Compound, Symmetry, Case, Method, Result, experimental value
Al3Zn2AuY3, P-62m, -, DFT-PBEsol, volume 19.8 Å³ per atom, -
BaSb3, P21/c, at 2 GPa, PET-OMat-S (machine-learned potential), volume 34.1 Å³ per atom, -
PbCaSrBaSe4, P-1, atomic ordering with P2/m symmetry, DFT-HSE06, volume 30.8 Å³ per atom, -
SiO2 (silica), P-3m1, -, r2SCAN+D3(BJ), elastic constant C33 45.42 GPa; elastic constant C44 8.18 GPa; Poisson's ratio (Hill average) 0.231, "SiO2 (amorphous, silica glass): Poisson's ratio = 0.165 (293 K, resonant frequency)"